Simulation summary

| compound | space group | system | functional | result |
|---|---|---|---|---|
| MgZn2S2Se | I-4m2 | - | r2SCAN meta-GGA | directionally averaged hole effective mass (harmonic mean) 0.477 m0 |
| YNiB2 | Amm2 | at 2 GPa | r2SCAN meta-GGA | a-axis lattice constant 3.799 angstrom; lattice parameter b 4.776 angstrom; cell length c 5.920 angstrom; density 5.231 g/cm³; average nearest-neighbor distance ⟨dNN⟩ 1.960 angstrom; shortest Y nearest-neighbour distance 2.707 angstrom |
| TiGe3C4 | R3m | - | PET-OMat-S (machine-learned potential) | mean atomic volume 12.5 Å3/atom |
| La6Ga2NO | Fm-3m | - | PET-OMAD-S (machine-learned potential) | VRH shear modulus G 24.68 GPa; Young's modulus (Voigt–Reuss–Hill average) 65.75 GPa; C11 124.9 GPa; C12 35.27 GPa; C44 16.19 GPa; Poisson's ratio (Voigt–Reuss–Hill average) 0.332 |
| Ag2Ga3 | P-3m1 | - | HSE06 hybrid DFT | formation energy per atom 0.08 eV per atom |
| AgZn2GaO4 | I-42m | - | r2SCAN meta-GGA | formation energy per atom -1.45 eV per atom |
| SrRu2GeAs | I4mm | biaxial ε∥ = +3%, (001) plane | r2SCAN meta-GGA | density of states within about 0.2 eV of the Fermi energy 0.456 states/eV per atom; E(ε) − E(0) 24.17 meV per atom; mean in-plane normal stress in the tension-positive convention 6.707 GPa |
| Hf2Ru | P4/mmm | - | HSE06 hybrid DFT | formation energy per atom -0.61 eV per atom |